Li₂O₄W-IV, (100) surface, 9.8 Å film by sX-LDA => theoretical Eg (direct) 4.968 eV
C₂N₃Nb₄W (P-6m2, #187), neutral tungsten monovacancy (V_{W}), 40-atom cell, from the pure elements by PET-OMat-S (machine-learned potential) => E_f 2.36 eV
yttrium tin telluride (Y₅SnTe₄) (I4/m, #87), neutral yttrium monovacancy (V_{Y}) (next to 1 Sn and 5 Te), 30-atom cell by DFT-HSE06 => DOS near EF (about ±0.4 eV) 0.330 states/eV per atom
AsGa₆Sb₅ (C2, #5), substitutional zinc on the gallium site (Zn_{Ga}) (next to 4 Sb), 1 in 24 by DFT-PBEsol => unit-cell parameter a 6.030 Å, lattice constant b 18.07 Å, lattice parameter c 6.027 Å, ⟨dNN⟩ (dopant site, 4-fold coordination) 2.587 Å, lattice volume change on a per-atom basis -0.717 %
VMnRuCo (F-43m), (110) surface, 6.2 Å film by PET-OMat-S (machine-learned potential) => specific surface energy 2.20 J/m2
NbVCrCo intermetallic (I4/mmm, #139) by BEEF-vdW => theoretical band gap 0.00 eV
barium ruthenium oxide (BaRu₂O₆) (P-31m, #162), (11-20) surface, 10.6 Å film by DFT-r2SCAN => specific surface energy 0.58 J/m2
NaHf2N3 (P-3m1), K substituting for Na, 1 in 4 by DFT-r2SCAN => theoretical max. energy gap near EF 2.256 eV, theoretical ε(lowest unoccupied) − ε(highest occupied) 2.256 eV